Within MACE-MPA-0 (machine-learned potential), TaZr2TiO8 (tantalum zirconium titanium oxide) (C2/m) (remark: without LO-TO splitting) is found to have a top zone-centre optical mode of 720 cm⁻¹.
AuBi8Sb (gold bismuth antimonide) (C222) was studied in SevenNet-l3i5 (machine-learned potential) (remark: without LO-TO splitting), where its top zone-centre optical mode equals 91 cm⁻¹.
Al3As3N8 (Pm) was studied in PET-OMat-S (machine-learned potential) (remark: without LO-TO splitting), where its top zone-centre optical mode equals 944 cm⁻¹.
Rb2TeBr6 (Fm-3m) (fixed Rb2TeCl6 cell) was studied in PBE (remark: without LO-TO splitting), where its top zone-centre optical mode equals 205 cm⁻¹.
Within PBEsol, ordered Ga0.5Al0.5As (P3m1) (-0.8% equibiaxial strain in (0001)) (remark: without LO-TO splitting) is found to have a top zone-centre optical mode of 360 cm⁻¹.
Within PET-OMat-S (machine-learned potential), Y5Al3N8 (yttrium aluminum nitride) (C2/m) (remark: without LO-TO splitting) is found to have a top zone-centre optical mode of 683 cm⁻¹.
Within PET-MAD-S 1.6 (machine-learned potential), K2PbBr6 (potassium lead bromide) (P4/mnc) (remark: without LO-TO splitting) is found to have a top zone-centre optical mode of 175 cm⁻¹.
Within SevenNet-0 (machine-learned potential), a free-standing 2D crystal of ordered MoS0.5Se1.5 (remark: without LO-TO splitting) is found to have a top zone-centre optical mode of 385 cm⁻¹.
YSc2N3 (yttrium scandium nitride) (P-3m1) was studied in MACE-MPA-0+D3(BJ) (machine-learned potential) (remark: without LO-TO splitting), where its top zone-centre optical mode equals 645 cm⁻¹.
Within PBE, a free-standing 2D crystal of GeSSe (fixed SnSSe cell) (remark: without LO-TO splitting) is found to have a top zone-centre optical mode of 308 cm⁻¹.
Within PBE, Tl2As2HfS6 (P-3) (remark: without LO-TO splitting) is found to have a top zone-centre optical mode of 361 cm⁻¹.
Within PET-OMAD-S (machine-learned potential), Sn4SiGeP8 (Pm) (remark: without LO-TO splitting) is found to have a top zone-centre optical mode of 528 cm⁻¹.